Simulation summary

When a Si-for-Al substitution in cubic NbRu₂Al in Fm3̄m (1 in 8) is calculated with DFT-PBEsol, the near-Fermi-level density of states (DOS, window half-width ≈ 0.4 eV) is 0.248 states/eV per atom.
We ran DFT-HSE06 on hexagonal Mg₂Ni₃As in P6₃/mmc and found that its near-Fermi-level density of states (DOS, window half-width ≈ 0.4 eV) is 0.371 states/eV per atom.
We ran HSE03 on a neutral H interstitial in tetragonal ordered IrGa₀.₇₅Al₀.₂₅ in P4/mmm (32-atom cell) and found that its near-Fermi-level density of states (DOS, window half-width ≈ 0.4 eV) is 0.224 states/eV per atom.
When Fe substituting for Si in TaSi2 in P3112 (1 in 18) is calculated with r2SCAN+rVV10, the near-Fermi-level density of states (DOS, window half-width ≈ 0.4 eV) is 0.291 states/eV per atom, the spin polarization P close to the Fermi level is -9.24 %, the net spin magnetization integrated over the cell is 3.147 μ_B and the largest on-site spin moment is 2.894 μ_B.
We ran r2SCAN+rVV10 on a neutral Ti vacancy (next to 12 Co, 3 Nb and 1 Ti) in monoclinic Ti₃NbCo₈ in Cm (36-atom cell) and found that its near-Fermi-level density of states (DOS, window half-width ≈ 0.4 eV) is 1.305 states/eV per atom.
When a neutral Al-on-Ru antisite (next to 8 Al) in tetragonal TiRu₃Al₂ in P4/mmm (24-atom cell) is calculated with SCAN, the near-Fermi-level density of states (DOS, window half-width ≈ 0.4 eV) is 0.407 states/eV per atom.
When trigonal Pd₄Ag₅Sn₃ in P3m1 is calculated with DFT-PBEsol, the near-Fermi-level density of states (DOS, window half-width ≈ 0.4 eV) is 0.377 states/eV per atom.
We ran DFT-r2SCAN on a Sb-for-Si substitution (site 4 of 8) in monoclinic ordered Hf₀.₃₇₅Ti₀.₆₂₅Si in Pm (1 in 16) and found that its near-Fermi-level density of states (DOS, window half-width ≈ 0.4 eV) is 0.369 states/eV per atom.